Computed values

r²SCAN+rVV10 run on BiMnSe2I (C2/m) finished: phonon free energy at 50 K = 19 meV per atom, phonon free energy at 100 K = 11 meV per atom, phonon free energy at 200 K = -18 meV per atom, phonon free energy at 298 K = -59 meV per atom, phonon free energy at 600 K = -228 meV per atom, phonon free energy at 1000 K = -513 meV per atom